Relaxed structures from a DFT study of ZrCp(NMe2)3 adsorbed on bare TiN(111), ending in Ti

They can include metastable forms and reference structures, such as a clean host or a free molecule. Learned potentials proposed many of the starting structures, and made any amorphous part.

A slab (C11H23N60O19Ti76Zr, net moment 11.4 μB), relaxed in r2SCAN+rVV10 with the first 76 atoms held:
190
Lattice="13.0203 0 0 -6.5102 11.2759 0 0 0 32" pbc="T T F"
O 1.713 0.198 5
O 6.853 0.791 5
O 11.992 1.385 5
O 4.112 1.978 5
O 9.251 2.572 5
O 1.371 3.165 5
O 6.51 3.759 5
O -1.371 4.352 5
O 3.769 4.946 5
O 8.909 5.539 5
O 1.028 6.133 5
O 6.168 6.726 5
O -1.713 7.319 5
O 3.426 7.913 5
O -4.454 8.506 5
O 0.685 9.1 5
O 5.825 9.693 5
O -2.056 10.287 5
O 3.084 10.88 5
Ti 3.426 0.396 5.95
Ti 8.566 0.989 5.95
Ti 0.685 1.583 5.95
Ti 5.825 2.176 5.95
Ti 10.964 2.769 5.95
Ti 3.084 3.363 5.95
Ti 8.223 3.957 5.95
Ti 0.343 4.55 5.95
Ti 5.482 5.143 5.95
Ti -2.398 5.737 5.95
Ti 2.741 6.33 5.95
Ti 7.881 6.924 5.95
Ti 0 7.517 5.95
Ti 5.14 8.111 5.95
Ti -2.741 8.704 5.95
Ti 2.398 9.298 5.95
Ti -5.482 9.891 5.95
Ti -0.343 10.485 5.95
Ti 4.797 11.078 5.95
N 0 0 7.17
N 5.14 0.594 7.17
N 10.279 1.187 7.17
N 2.398 1.78 7.17
N 7.538 2.374 7.17
N -0.343 2.967 7.17
N 4.797 3.561 7.17
N 9.937 4.154 7.17
N 2.056 4.748 7.17
N 7.195 5.341 7.17
N -0.685 5.935 7.17
N 4.454 6.528 7.17
N -3.426 7.122 7.17
N 1.713 7.715 7.17
N 6.853 8.309 7.17
N -1.028 8.902 7.17
N 4.112 9.495 7.17
N -3.769 10.089 7.17
N 1.371 10.682 7.17
Ti 1.713 0.198 8.389
Ti 6.853 0.791 8.389
Ti 11.992 1.385 8.389
Ti 4.112 1.978 8.389
Ti 9.251 2.572 8.389
Ti 1.371 3.165 8.389
Ti 6.51 3.759 8.389
Ti -1.371 4.352 8.389
Ti 3.769 4.946 8.389
Ti 8.909 5.539 8.389
Ti 1.028 6.133 8.389
Ti 6.168 6.726 8.389
Ti -1.713 7.319 8.389
Ti 3.426 7.913 8.389
Ti -4.454 8.506 8.389
Ti 0.685 9.1 8.389
Ti 5.825 9.693 8.389
Ti -2.056 10.287 8.389
Ti 3.084 10.88 8.389
N 3.428 0.396 9.622
N 8.569 0.987 9.63
N 0.681 1.58 9.626
N 5.825 2.179 9.621
N 10.962 2.769 9.628
N 3.082 3.363 9.622
N 8.222 3.96 9.625
N 0.341 4.549 9.623
N 5.482 5.148 9.625
N -2.399 5.738 9.625
N 2.742 6.335 9.629
N 7.881 6.928 9.627
N 0.002 7.517 9.626
N 5.137 8.115 9.629
N -2.738 8.705 9.624
N 2.402 9.299 9.629
N -5.487 9.892 9.63
N -0.339 10.484 9.625
N 4.795 11.076 9.63
Ti 13.007 0.009 10.874
Ti 5.143 0.598 10.86
Ti 10.291 1.187 10.875
Ti 2.397 1.778 10.861
Ti 7.537 2.377 10.857
Ti -0.348 2.963 10.868
Ti 4.793 3.566 10.86
Ti 9.935 4.157 10.865
Ti 2.054 4.749 10.856
Ti 7.191 5.351 10.871
Ti -0.686 5.934 10.866
Ti 4.468 6.532 10.868
Ti -3.426 7.126 10.866
Ti 1.703 7.728 10.867
Ti 6.846 8.299 10.869
Ti -1.017 8.903 10.87
Ti 4.114 9.501 10.891
Ti -3.769 10.091 10.857
Ti 1.366 10.672 10.866
N 1.713 0.198 12.069
N 6.852 0.796 12.066
N 11.986 1.38 12.12
N 4.11 1.98 12.075
N 9.248 2.575 12.071
N 1.367 3.161 12.072
N 6.506 3.765 12.073
N -1.374 4.353 12.08
N 3.766 4.947 12.068
N 8.909 5.544 12.082
N 1.028 6.13 12.069
N 6.166 6.731 12.126
N -1.71 7.321 12.081
N 3.425 7.911 12.069
N -4.45 8.511 12.068
N 0.687 9.101 12.131
N 5.822 9.694 12.086
N -2.05 10.289 12.072
N 3.083 10.882 12.081
Ti 3.436 0.392 13.201
Ti 8.554 1.008 13.172
Ti 0.701 1.586 13.203
Ti 5.825 2.187 13.198
Ti 10.951 2.791 13.209
Ti 3.076 3.361 13.2
Ti 8.215 3.958 13.203
Ti 0.348 4.54 13.2
Ti 5.47 5.124 13.208
Ti -2.397 5.739 13.21
Ti 2.736 6.314 13.171
Ti 7.911 6.933 13.204
Ti -0.007 7.486 13.213
Ti -2.731 8.713 13.2
Ti -5.46 9.896 13.168
Ti -0.355 10.512 13.202
Ti 5.11 8.132 13.277
Ti 2.436 9.297 13.266
Ti 4.778 11.047 13.306
H 7.514 6.971 15.328
H 0.099 7.947 15.304
H -0.096 10.24 15.322
H 0.275 1.355 15.422
H 5.679 5.552 15.375
N 5.49 7.689 15.395
N 1.809 9.243 15.367
H 7.853 0.045 15.515
N 11.501 0.188 15.469
H 11.125 2.295 15.489
H 1.701 7.121 15.539
H 7.335 8.764 15.493
H -5.985 10.868 15.649
H 4.011 6.18 15.661
H 9.685 1.271 15.758
C 6.894 7.802 15.767
C 1.124 8.02 15.768
C 0.934 10.339 15.765
C -0.141 0.424 15.887
C 5.07 6.368 15.851
Zr 4.053 9.42 15.873
C 10.755 1.349 15.954
H 7.073 7.656 16.843
H 0.876 7.994 16.84
H 0.705 10.345 16.841
H 5.263 6.212 16.924
H -0.058 0.631 16.964
H 10.903 1.51 17.033
H 3.241 7.129 18.08
C 3.579 8.154 18.121
C 4.92 8.594 18.215
H 1.679 9.297 18.202
C 2.756 9.298 18.18
H 9.739 0.181 18.345
H 5.79 7.96 18.269
C 4.923 9.998 18.287
C 3.574 10.438 18.258
H 5.796 10.621 18.405

A slab (C11H23N60O19Ti76Zr, net moment 11.8 μB), relaxed in r2SCAN+rVV10 with the first 76 atoms held:
190
Lattice="13.0203 0 0 -6.5102 11.2759 0 0 0 32" pbc="T T F"
O 1.713 0.198 5
O 6.853 0.791 5
O 11.992 1.385 5
O 4.112 1.978 5
O 9.251 2.572 5
O 1.371 3.165 5
O 6.51 3.759 5
O -1.371 4.352 5
O 3.769 4.946 5
O 8.909 5.539 5
O 1.028 6.133 5
O 6.168 6.726 5
O -1.713 7.319 5
O 3.426 7.913 5
O -4.454 8.506 5
O 0.685 9.1 5
O 5.825 9.693 5
O -2.056 10.287 5
O 3.084 10.88 5
Ti 3.426 0.396 5.95
Ti 8.566 0.989 5.95
Ti 0.685 1.583 5.95
Ti 5.825 2.176 5.95
Ti 10.964 2.769 5.95
Ti 3.084 3.363 5.95
Ti 8.223 3.957 5.95
Ti 0.343 4.55 5.95
Ti 5.482 5.143 5.95
Ti -2.398 5.737 5.95
Ti 2.741 6.33 5.95
Ti 7.881 6.924 5.95
Ti 0 7.517 5.95
Ti 5.14 8.111 5.95
Ti -2.741 8.704 5.95
Ti 2.398 9.298 5.95
Ti -5.482 9.891 5.95
Ti -0.343 10.485 5.95
Ti 4.797 11.078 5.95
N 0 0 7.17
N 5.14 0.594 7.17
N 10.279 1.187 7.17
N 2.398 1.78 7.17
N 7.538 2.374 7.17
N -0.343 2.967 7.17
N 4.797 3.561 7.17
N 9.937 4.154 7.17
N 2.056 4.748 7.17
N 7.195 5.341 7.17
N -0.685 5.935 7.17
N 4.454 6.528 7.17
N -3.426 7.122 7.17
N 1.713 7.715 7.17
N 6.853 8.309 7.17
N -1.028 8.902 7.17
N 4.112 9.495 7.17
N -3.769 10.089 7.17
N 1.371 10.682 7.17
Ti 1.713 0.198 8.389
Ti 6.853 0.791 8.389
Ti 11.992 1.385 8.389
Ti 4.112 1.978 8.389
Ti 9.251 2.572 8.389
Ti 1.371 3.165 8.389
Ti 6.51 3.759 8.389
Ti -1.371 4.352 8.389
Ti 3.769 4.946 8.389
Ti 8.909 5.539 8.389
Ti 1.028 6.133 8.389
Ti 6.168 6.726 8.389
Ti -1.713 7.319 8.389
Ti 3.426 7.913 8.389
Ti -4.454 8.506 8.389
Ti 0.685 9.1 8.389
Ti 5.825 9.693 8.389
Ti -2.056 10.287 8.389
Ti 3.084 10.88 8.389
N 3.424 0.398 9.622
N 8.566 0.991 9.622
N 0.682 1.587 9.627
N 5.826 2.177 9.622
N 10.969 2.772 9.626
N 3.081 3.367 9.623
N 8.222 3.957 9.622
N 0.343 4.553 9.634
N 5.477 5.149 9.627
N -2.395 5.738 9.623
N 2.738 6.331 9.635
N 7.881 6.927 9.622
N 0.002 7.516 9.634
N 5.138 8.108 9.628
N -2.737 8.706 9.627
N 2.397 9.294 9.624
N -5.482 9.891 9.624
N -0.344 10.48 9.626
N 4.797 11.077 9.621
Ti 13.018 0 10.861
Ti 5.136 0.599 10.859
Ti 10.278 1.185 10.859
Ti 2.392 1.785 10.858
Ti 7.538 2.376 10.858
Ti -0.336 2.983 10.881
Ti 4.798 3.566 10.856
Ti 9.94 4.154 10.857
Ti 2.059 4.74 10.877
Ti 7.196 5.345 10.858
Ti -0.697 5.934 10.875
Ti 4.437 6.53 10.883
Ti -3.426 7.129 10.858
Ti 1.714 7.725 10.88
Ti 6.853 8.31 10.861
Ti -1.017 8.893 10.882
Ti 4.114 9.492 10.858
Ti -3.769 10.092 10.861
Ti 1.366 10.68 10.855
N 1.713 0.196 12.073
N 6.853 0.795 12.07
N 11.993 1.388 12.07
N 4.113 1.975 12.062
N 9.249 2.573 12.071
N 1.366 3.171 12.118
N 6.51 3.759 12.071
N -1.367 4.353 12.107
N 3.764 4.952 12.103
N 8.901 5.541 12.06
N 1.029 6.134 12.08
N 6.164 6.728 12.073
N -1.711 7.322 12.101
N 3.421 7.907 12.113
N -4.458 8.51 12.076
N 0.68 9.093 12.118
N 5.827 9.696 12.075
N -2.056 10.286 12.07
N 3.087 10.884 12.062
Ti 3.433 0.396 13.196
Ti 8.573 0.989 13.196
Ti 0.685 1.553 13.2
Ti 5.823 2.171 13.201
Ti 10.944 2.751 13.201
Ti 3.104 3.351 13.168
Ti 8.22 3.962 13.198
Ti 5.507 5.135 13.201
Ti -2.42 5.735 13.169
Ti 7.882 6.917 13.199
Ti 5.16 8.125 13.203
Ti -2.764 8.716 13.205
Ti 2.405 9.318 13.166
Ti -5.481 9.894 13.209
Ti -0.353 10.513 13.198
Ti 4.796 11.084 13.197
Ti 0.348 4.58 13.283
Ti 2.716 6.321 13.303
Ti 0.005 7.487 13.292
H 0.514 1.951 15.349
H -0.39 10.081 15.346
H -1.618 2.865 15.38
N 0.158 4.065 15.419
H 4.843 7.8 15.392
N -0.256 7.945 15.438
H -2.254 8.711 15.448
H 1.992 2.979 15.514
H 5.111 5.455 15.462
N 3.203 6.425 15.472
H 1.287 9.423 15.463
H -1.886 4.629 15.621
H 3.227 8.557 15.605
C 0.938 2.891 15.793
C -1.213 3.799 15.849
H 3.722 4.378 15.78
H -2.114 6.952 15.751
C 0.252 9.268 15.778
Zr 1.005 6.119 15.918
C 3.831 7.684 15.859
C -1.634 7.915 15.928
C 4.11 5.383 15.951
H 0.905 2.67 16.87
H -1.29 3.583 16.924
H 4.059 7.728 16.934
H 0.204 9.491 16.855
H 4.335 5.496 17.022
H -1.699 8.148 17.001
C 0.561 4.919 18.236
H -1.372 6.016 18.178
C -0.292 6.04 18.196
H 0.244 3.89 18.266
H 2.766 4.738 18.35
C 1.892 5.368 18.284
C 1.867 6.786 18.314
C 0.522 7.195 18.271
H 0.172 8.212 18.333
H 2.718 7.438 18.419

A slab (C11H23N60O19Ti76Zr, net moment 10.7 μB), relaxed in r2SCAN+rVV10 with the first 76 atoms held:
190
Lattice="13.0203 0 0 -6.5102 11.2759 0 0 0 32" pbc="T T F"
O 1.713 0.198 5
O 6.853 0.791 5
O 11.992 1.385 5
O 4.112 1.978 5
O 9.251 2.572 5
O 1.371 3.165 5
O 6.51 3.759 5
O -1.371 4.352 5
O 3.769 4.946 5
O 8.909 5.539 5
O 1.028 6.133 5
O 6.168 6.726 5
O -1.713 7.319 5
O 3.426 7.913 5
O -4.454 8.506 5
O 0.685 9.1 5
O 5.825 9.693 5
O -2.056 10.287 5
O 3.084 10.88 5
Ti 3.426 0.396 5.95
Ti 8.566 0.989 5.95
Ti 0.685 1.583 5.95
Ti 5.825 2.176 5.95
Ti 10.964 2.769 5.95
Ti 3.084 3.363 5.95
Ti 8.223 3.957 5.95
Ti 0.343 4.55 5.95
Ti 5.482 5.143 5.95
Ti -2.398 5.737 5.95
Ti 2.741 6.33 5.95
Ti 7.881 6.924 5.95
Ti 0 7.517 5.95
Ti 5.14 8.111 5.95
Ti -2.741 8.704 5.95
Ti 2.398 9.298 5.95
Ti -5.482 9.891 5.95
Ti -0.343 10.485 5.95
Ti 4.797 11.078 5.95
N 0 0 7.17
N 5.14 0.594 7.17
N 10.279 1.187 7.17
N 2.398 1.78 7.17
N 7.538 2.374 7.17
N -0.343 2.967 7.17
N 4.797 3.561 7.17
N 9.937 4.154 7.17
N 2.056 4.748 7.17
N 7.195 5.341 7.17
N -0.685 5.935 7.17
N 4.454 6.528 7.17
N -3.426 7.122 7.17
N 1.713 7.715 7.17
N 6.853 8.309 7.17
N -1.028 8.902 7.17
N 4.112 9.495 7.17
N -3.769 10.089 7.17
N 1.371 10.682 7.17
Ti 1.713 0.198 8.389
Ti 6.853 0.791 8.389
Ti 11.992 1.385 8.389
Ti 4.112 1.978 8.389
Ti 9.251 2.572 8.389
Ti 1.371 3.165 8.389
Ti 6.51 3.759 8.389
Ti -1.371 4.352 8.389
Ti 3.769 4.946 8.389
Ti 8.909 5.539 8.389
Ti 1.028 6.133 8.389
Ti 6.168 6.726 8.389
Ti -1.713 7.319 8.389
Ti 3.426 7.913 8.389
Ti -4.454 8.506 8.389
Ti 0.685 9.1 8.389
Ti 5.825 9.693 8.389
Ti -2.056 10.287 8.389
Ti 3.084 10.88 8.389
N 3.428 0.398 9.628
N 8.563 0.988 9.627
N 0.686 1.581 9.623
N 5.824 2.175 9.626
N 10.964 2.77 9.623
N 3.083 3.364 9.627
N 8.218 3.957 9.623
N 0.342 4.553 9.624
N 5.483 5.145 9.626
N -2.397 5.737 9.627
N 2.741 6.332 9.627
N 7.881 6.925 9.627
N 0.002 7.519 9.624
N 5.14 8.111 9.627
N -2.743 8.705 9.626
N 2.397 9.299 9.625
N -5.483 9.892 9.627
N -0.344 10.485 9.627
N 4.798 11.079 9.627
Ti 9.912 4.159 10.845
Ti 0.002 0.008 10.872
Ti 5.138 0.596 10.871
Ti 10.276 1.188 10.865
Ti 2.397 1.772 10.868
Ti 7.538 2.374 10.872
Ti -0.333 2.964 10.851
Ti 4.799 3.562 10.861
Ti 2.048 4.753 10.872
Ti 7.194 5.344 10.867
Ti -0.678 5.95 10.864
Ti 4.456 6.529 10.865
Ti -3.419 7.116 10.874
Ti 1.714 7.72 10.865
Ti 6.852 8.314 10.865
Ti -1.03 8.905 10.865
Ti 4.109 9.493 10.863
Ti -3.769 10.088 10.864
Ti 1.368 10.681 10.866
N 1.71 0.2 12.082
N 6.849 0.788 12.089
N 11.997 1.378 12.084
N 4.115 1.981 12.082
N 9.234 2.573 12.08
N 1.372 3.162 12.073
N 6.519 3.762 12.085
N -1.367 4.364 12.051
N 3.771 4.948 12.077
N 8.9 5.532 12.083
N 1.026 6.142 12.079
N 6.167 6.729 12.085
N -1.704 7.324 12.086
N 3.425 7.91 12.081
N -4.459 8.512 12.084
N 0.68 9.094 12.085
N 5.822 9.694 12.08
N -2.062 10.293 12.089
N 3.078 10.876 12.079
Ti 3.408 0.41 13.211
Ti 8.555 0.98 13.207
Ti 0.667 1.626 13.221
Ti 5.834 2.184 13.213
Ti 10.959 2.775 13.194
Ti 3.09 3.366 13.185
Ti 8.236 3.966 13.208
Ti 5.49 5.139 13.211
Ti -2.379 5.706 13.21
Ti 2.736 6.327 13.199
Ti 7.881 6.926 13.198
Ti -0.002 7.515 13.198
Ti 5.135 8.111 13.214
Ti -2.744 8.705 13.2
Ti 2.395 9.285 13.21
Ti -5.489 9.912 13.206
Ti -0.346 10.471 13.217
Ti 4.791 11.055 13.198
Ti 0.334 4.544 13.277
C -0.369 2.967 14.901
C -2.354 4.272 15.014
C -1.134 5.219 15.048
H 1.084 4.727 15.101
C 11.182 2.878 15.224
H 0.222 2.111 15.3
C 0.044 4.35 15.42
H 9.804 4.535 15.631
H -1.237 6.152 15.609
H 10.861 2.321 16.098
H 3.521 5.589 16.22
H 2.088 6.339 16.927
H 4.215 3.338 16.997
C 2.957 5.702 17.161
H -0.185 0.821 17.304
H 1.307 1.763 17.329
Zr 0.516 4.35 17.693
N 2.54 4.415 17.69
H -2.28 6.638 17.667
C 0.441 1.465 17.939
C 3.654 3.525 17.924
H 3.584 6.263 17.867
H -2.107 4.906 17.954
H -0.322 8.125 18.091
H 3.305 2.567 18.312
C -1.822 5.897 18.34
N -0.287 2.626 18.419
N -0.378 6.037 18.392
H 10.863 1.666 18.607
H 4.355 3.951 18.654
H 0.829 0.852 18.764
C 0.036 7.361 18.795
H 1.124 7.424 18.84
C 11.573 2.263 19.197
H -2.285 6.005 19.33
H 11.054 3.154 19.553
H -0.356 7.616 19.789
H 11.851 1.663 20.074

A slab (C11H23N60O19Ti76Zr, net moment 8.9 μB), relaxed in r2SCAN+rVV10 with the first 76 atoms held:
190
Lattice="13.0203 0 0 -6.5102 11.2759 0 0 0 32" pbc="T T F"
O 1.713 0.198 5
O 6.853 0.791 5
O 11.992 1.385 5
O 4.112 1.978 5
O 9.251 2.572 5
O 1.371 3.165 5
O 6.51 3.759 5
O -1.371 4.352 5
O 3.769 4.946 5
O 8.909 5.539 5
O 1.028 6.133 5
O 6.168 6.726 5
O -1.713 7.319 5
O 3.426 7.913 5
O -4.454 8.506 5
O 0.685 9.1 5
O 5.825 9.693 5
O -2.056 10.287 5
O 3.084 10.88 5
Ti 3.426 0.396 5.95
Ti 8.566 0.989 5.95
Ti 0.685 1.583 5.95
Ti 5.825 2.176 5.95
Ti 10.964 2.769 5.95
Ti 3.084 3.363 5.95
Ti 8.223 3.957 5.95
Ti 0.343 4.55 5.95
Ti 5.482 5.143 5.95
Ti -2.398 5.737 5.95
Ti 2.741 6.33 5.95
Ti 7.881 6.924 5.95
Ti 0 7.517 5.95
Ti 5.14 8.111 5.95
Ti -2.741 8.704 5.95
Ti 2.398 9.298 5.95
Ti -5.482 9.891 5.95
Ti -0.343 10.485 5.95
Ti 4.797 11.078 5.95
N 0 0 7.17
N 5.14 0.594 7.17
N 10.279 1.187 7.17
N 2.398 1.78 7.17
N 7.538 2.374 7.17
N -0.343 2.967 7.17
N 4.797 3.561 7.17
N 9.937 4.154 7.17
N 2.056 4.748 7.17
N 7.195 5.341 7.17
N -0.685 5.935 7.17
N 4.454 6.528 7.17
N -3.426 7.122 7.17
N 1.713 7.715 7.17
N 6.853 8.309 7.17
N -1.028 8.902 7.17
N 4.112 9.495 7.17
N -3.769 10.089 7.17
N 1.371 10.682 7.17
Ti 1.713 0.198 8.389
Ti 6.853 0.791 8.389
Ti 11.992 1.385 8.389
Ti 4.112 1.978 8.389
Ti 9.251 2.572 8.389
Ti 1.371 3.165 8.389
Ti 6.51 3.759 8.389
Ti -1.371 4.352 8.389
Ti 3.769 4.946 8.389
Ti 8.909 5.539 8.389
Ti 1.028 6.133 8.389
Ti 6.168 6.726 8.389
Ti -1.713 7.319 8.389
Ti 3.426 7.913 8.389
Ti -4.454 8.506 8.389
Ti 0.685 9.1 8.389
Ti 5.825 9.693 8.389
Ti -2.056 10.287 8.389
Ti 3.084 10.88 8.389
N 3.431 0.393 9.626
N 8.57 0.987 9.635
N 0.683 1.58 9.625
N 5.826 2.172 9.625
N 10.962 2.766 9.631
N 3.081 3.361 9.621
N 8.225 3.96 9.619
N 0.339 4.548 9.622
N 5.48 5.144 9.619
N -2.397 5.737 9.621
N 2.737 6.337 9.625
N 7.879 6.926 9.62
N 0 7.523 9.63
N 5.134 8.117 9.622
N -2.735 8.704 9.625
N 2.393 9.306 9.633
N -5.487 9.893 9.624
N -0.337 10.484 9.634
N 4.794 11.08 9.632
Ti 7.55 2.39 10.846
Ti 13.009 -0.001 10.875
Ti 5.143 0.582 10.869
Ti 10.285 1.19 10.882
Ti 2.402 1.773 10.862
Ti -0.341 2.972 10.866
Ti 4.794 3.563 10.851
Ti 9.937 4.149 10.866
Ti 2.05 4.748 10.854
Ti 7.193 5.338 10.858
Ti -0.686 5.941 10.86
Ti 4.453 6.53 10.854
Ti -3.428 7.122 10.854
Ti 1.716 7.721 10.87
Ti 6.848 8.303 10.863
Ti -1.023 8.921 10.886
Ti 4.099 9.509 10.872
Ti -3.776 10.091 10.852
Ti 1.361 10.677 10.902
N 1.707 0.196 12.068
N 6.853 0.801 12.068
N 11.993 1.384 12.087
N 4.113 1.968 12.063
N 9.267 2.606 12.104
N 1.372 3.162 12.077
N 6.5 3.77 12.062
N -1.372 4.354 12.075
N 3.763 4.94 12.065
N 8.905 5.538 12.072
N 1.02 6.132 12.07
N 6.17 6.716 12.064
N -1.713 7.318 12.065
N 3.416 7.912 12.082
N -4.461 8.498 12.063
N 0.683 9.102 12.121
N 5.824 9.693 12.077
N -2.045 10.278 12.114
N 3.078 10.892 12.116
Ti 5.812 2.199 13.148
Ti 3.424 0.381 13.192
Ti 8.537 1.054 13.199
Ti 0.692 1.573 13.191
Ti 11.004 2.777 13.231
Ti 3.089 3.351 13.2
Ti 8.187 3.98 13.211
Ti 0.34 4.544 13.206
Ti 5.465 5.158 13.187
Ti -2.398 5.74 13.197
Ti 2.728 6.302 13.18
Ti 7.869 6.917 13.195
Ti -0.008 7.496 13.192
Ti 5.111 8.13 13.181
Ti -2.764 8.669 13.175
Ti -5.456 9.885 13.184
Ti 2.421 9.314 13.292
Ti 4.801 11.033 13.293
Ti -0.29 10.507 13.367
H 5.049 0.531 14.462
C 4.171 9.26 14.833
H 4.951 8.422 15.08
H 10.393 3.486 15.175
H 5.61 10.987 15.244
H 11 1.755 15.265
N 8.881 1.972 15.261
H 8.122 4.018 15.307
N -0.338 10.246 15.492
C 4.591 10.562 15.459
C -1.447 11.149 15.509
C 10.218 2.454 15.603
H 6.908 2.713 15.6
H 2.495 7.968 15.616
C 2.909 8.977 15.631
H -2.429 10.682 15.669
C 7.953 2.992 15.75
H 0.135 8.221 15.81
H -1.6 8.571 15.874
Zr 1.666 11.161 15.888
C -0.606 8.96 16.139
H 5.181 0.748 16.151
H 10.379 2.61 16.678
H 8.099 3.202 16.819
C 4.07 10.62 16.778
C 3.087 9.624 16.929
H -0.545 9.026 17.233
H 10.926 0.018 17.55
N 7.258 0.451 17.699
H 9.143 1.386 17.928
H 2.607 9.332 17.855
H -1.178 10.913 17.97
C 6.1 0.179 18.517
C 8.251 1.13 18.512
H 5.644 1.108 18.893
H 7.864 2.073 18.927
H 8.588 0.513 19.361
H -0.146 10.852 19.401

A slab (C11H23N60O19Ti76Zr, net moment 7.8 μB), relaxed in r2SCAN+rVV10 with the first 76 atoms held:
190
Lattice="13.0203 0 0 -6.5102 11.2759 0 0 0 32" pbc="T T F"
O 1.713 0.198 5
O 6.853 0.791 5
O 11.992 1.385 5
O 4.112 1.978 5
O 9.251 2.572 5
O 1.371 3.165 5
O 6.51 3.759 5
O -1.371 4.352 5
O 3.769 4.946 5
O 8.909 5.539 5
O 1.028 6.133 5
O 6.168 6.726 5
O -1.713 7.319 5
O 3.426 7.913 5
O -4.454 8.506 5
O 0.685 9.1 5
O 5.825 9.693 5
O -2.056 10.287 5
O 3.084 10.88 5
Ti 3.426 0.396 5.95
Ti 8.566 0.989 5.95
Ti 0.685 1.583 5.95
Ti 5.825 2.176 5.95
Ti 10.964 2.769 5.95
Ti 3.084 3.363 5.95
Ti 8.223 3.957 5.95
Ti 0.343 4.55 5.95
Ti 5.482 5.143 5.95
Ti -2.398 5.737 5.95
Ti 2.741 6.33 5.95
Ti 7.881 6.924 5.95
Ti 0 7.517 5.95
Ti 5.14 8.111 5.95
Ti -2.741 8.704 5.95
Ti 2.398 9.298 5.95
Ti -5.482 9.891 5.95
Ti -0.343 10.485 5.95
Ti 4.797 11.078 5.95
N 0 0 7.17
N 5.14 0.594 7.17
N 10.279 1.187 7.17
N 2.398 1.78 7.17
N 7.538 2.374 7.17
N -0.343 2.967 7.17
N 4.797 3.561 7.17
N 9.937 4.154 7.17
N 2.056 4.748 7.17
N 7.195 5.341 7.17
N -0.685 5.935 7.17
N 4.454 6.528 7.17
N -3.426 7.122 7.17
N 1.713 7.715 7.17
N 6.853 8.309 7.17
N -1.028 8.902 7.17
N 4.112 9.495 7.17
N -3.769 10.089 7.17
N 1.371 10.682 7.17
Ti 1.713 0.198 8.389
Ti 6.853 0.791 8.389
Ti 11.992 1.385 8.389
Ti 4.112 1.978 8.389
Ti 9.251 2.572 8.389
Ti 1.371 3.165 8.389
Ti 6.51 3.759 8.389
Ti -1.371 4.352 8.389
Ti 3.769 4.946 8.389
Ti 8.909 5.539 8.389
Ti 1.028 6.133 8.389
Ti 6.168 6.726 8.389
Ti -1.713 7.319 8.389
Ti 3.426 7.913 8.389
Ti -4.454 8.506 8.389
Ti 0.685 9.1 8.389
Ti 5.825 9.693 8.389
Ti -2.056 10.287 8.389
Ti 3.084 10.88 8.389
N 3.43 0.398 9.634
N 8.569 0.987 9.636
N 0.691 1.587 9.626
N 5.831 2.175 9.632
N 10.962 2.765 9.63
N 3.089 3.367 9.627
N 8.221 3.951 9.628
N 0.341 4.552 9.626
N 5.484 5.138 9.625
N -2.404 5.732 9.623
N 2.739 6.328 9.617
N 7.876 6.921 9.624
N -0.008 7.514 9.62
N 5.138 8.123 9.621
N -2.748 8.709 9.623
N 2.395 9.298 9.623
N -5.478 9.9 9.629
N -0.337 10.486 9.629
N 4.802 11.087 9.629
Ti 4.458 6.525 10.818
Ti 1.707 7.705 10.84
Ti 6.879 8.319 10.836
Ti -1.032 8.898 10.85
Ti 4.087 9.535 10.847
Ti 0.008 0.015 10.881
Ti 5.146 0.594 10.872
Ti 10.28 1.181 10.887
Ti 2.412 1.796 10.864
Ti 7.546 2.366 10.878
Ti -0.339 2.97 10.864
Ti 4.815 3.56 10.877
Ti 9.928 4.149 10.865
Ti 2.051 4.751 10.859
Ti 7.183 5.327 10.874
Ti -0.7 5.939 10.86
Ti -3.434 7.123 10.851
Ti -3.779 10.091 10.886
Ti 1.384 10.683 10.88
N 3.776 4.96 12.032
N -1.737 7.31 12.048
N 3.411 7.891 12
N 5.835 9.712 12.026
N 1.716 0.194 12.103
N 6.854 0.79 12.101
N 11.993 1.385 12.104
N 4.117 1.992 12.092
N 9.243 2.57 12.1
N 1.376 3.175 12.081
N 6.503 3.77 12.114
N -1.371 4.354 12.073
N 8.903 5.537 12.072
N 1.031 6.131 12.079
N 6.171 6.722 12.056
N -4.46 8.514 12.136
N 0.687 9.088 12.072
N -2.055 10.292 12.083
N 3.091 10.868 12.161
Ti 5.118 8.131 13.098
Ti 3.439 0.421 13.211
Ti 8.557 0.982 13.238
Ti 0.709 1.593 13.192
Ti 5.825 2.198 13.208
Ti 10.96 2.79 13.197
Ti 3.093 3.418 13.209
Ti 8.208 3.977 13.217
Ti 0.348 4.559 13.196
Ti -2.399 5.732 13.182
Ti 7.875 6.903 13.196
Ti -0.002 7.513 13.171
Ti -2.692 8.693 13.172
Ti 2.447 9.154 13.247
Ti -0.336 10.461 13.195
Ti 5.392 5.222 13.291
Ti 2.771 6.346 13.303
Ti -5.546 9.87 13.311
Ti 4.833 11.057 13.263
H 1.538 7.664 14.165
H 3.687 4.825 14.387
H -3.855 7.638 14.735
C 3.679 8.001 14.818
C 4.844 7.056 14.858
H 2.336 10.741 15.128
H 9.202 1.239 15.326
H 7.511 7.121 15.308
N -5.261 9.246 15.421
C 8.285 7.906 15.465
N 4.401 11.254 15.45
H 11.315 2.071 15.611
C 9.492 0.202 15.654
H -3.372 10.191 15.708
Zr 5.507 9.32 15.86
H -0.325 1.017 15.954
C 11.613 1.109 16.075
C 5.113 6.808 16.249
C 3.304 8.206 16.198
C -4.376 10.153 16.17
H -4.779 11.166 16.159
H -4.261 7.642 16.419
H 2.466 8.803 16.535
H 5.887 6.151 16.627
H 9.171 0.166 16.705
C 4.15 7.464 17.04
H 11.387 1.197 17.144
H -4.247 9.835 17.211
N 5.869 9.81 17.88
H 7.453 8.427 18.044
H 4.102 7.448 18.121
H 4.082 10.886 18.182
C 6.781 9.015 18.673
C 4.88 10.407 18.75
H 6.24 8.303 19.318
H 7.402 9.638 19.335
H 4.406 9.653 19.401
H 5.322 11.167 19.414
